First-principles data

formula	case	theory	remark	Fermi level, counted upwards from the conduction band minimum, at which the ion takes two electrons and parts into a neutral O vacancy and a distant ion (charge +1) [eV]
O-site Cl dopant in amorphous InGaZnO (In/Ga/Zn = 2/3/1)	mean across sites	DFT-r2SCAN	a learned potential made the glass; not checked against measurements; the sites that gave a value needn't be typical	0.41
F on O's site in amorphous InGaZnO4	at an O site originally bonded to Zn at 1.91 Å, In at 2.16 Å, In at 2.16 Å, In at 2.29 Å	DFT-r2SCAN	a learned potential made the glass; not checked against measurements; one site in one model	0.90
substitutional F on the O site in amorphous Ga-Zn-O (Ga:Zn = 1:2)	at an O site with original bond lengths of 1.83 and 1.85 Å (Ga–O) and 1.99 Å (Zn–O)	DFT-HSE06	a learned potential made the glass; not checked against measurements; one site in one model; includes a lasting rearrangement of the glass	0.35
Cl on O's site in amorphous In-Ga-Zn oxide (In:Ga:Zn = 3:1:1)	at an O site originally bonded to Zn at 2.07 Å, In at 2.12 Å, In at 2.16 Å, In at 2.22 Å	DFT-HSE06	a learned potential made the glass; not checked against measurements; one site in one model	0.43
one Cl atom replacing one O atom in a-Ga2O3	at the oxygen site with four gallium nearest neighbours at 1.86, 1.94, 2.05 and 2.08 Å prior to defect formation	HSE06 (relaxed in HSE06)	a learned potential made the glass; not checked against measurements; one site in one model; includes a lasting rearrangement of the glass; a lower form of another sort isn't counted	-0.47
O-site F dopant in amorphous InGaZnO (In/Ga/Zn = 1/1/2)	at an O site with original bond lengths of 1.79 and 1.85 Å (Ga–O) and 1.94 Å (Zn–O)	DFT-HSE06	a learned potential made the glass; not checked against measurements; one site in one model; it settled at another place or with other bonds	0.17
Cl on O's site in amorphous In-Ga oxide (In:Ga = 2:1)	at an O site originally bonded to Ga at 1.87 Å, Ga at 1.89 Å, In at 2.41 Å, In at 2.47 Å	DFT-r2SCAN	a learned potential made the glass; not checked against measurements; one site in one model; includes a lasting rearrangement of the glass	0.89
substitutional F on the O site in amorphous In-Zn-O (In:Zn = 1:2)	O site originally coordinated by three Zn at 1.92, 1.99 and 2.06 Å and one In at 2.28 Å	HISS	a learned potential made the glass; not checked against measurements; one site in one model; includes a lasting rearrangement of the glass	0.58